DFT results

* Y₂CI₂ in P-3m1, sheet, 1L: r2SCAN+D3(BJ) electron band mass 0.35 m₀
* HgPtCl₆ in C2/m: r2SCAN+D3(BJ) (remark: doubtful) electron band mass 1.38 m₀
* RbHgTlCl₆ in P312: hybrid DFT (HSE06) electron band mass 0.79 m₀
* Na₄GaI₅ in C2/m: DFT (PBEsol) (remark: doubtful) electron band mass 0.51 m₀
* Re2SSe2Te in P-1, sheet, 1 layer: r2SCAN+D3(BJ) (remark: doubtful) electron band mass 3.91 m₀
* Al₅Ga₃Ge₄O₂₀ in P1: DFT (r2SCAN) electron band mass 0.38 m₀
* InGaS2 in P63mc, sheet, 2 layers: rev-vdW-DF2 electron band mass 0.21 m₀
* RbK₂I₃ in P-3m1: HSE03 electron band mass 0.34 m₀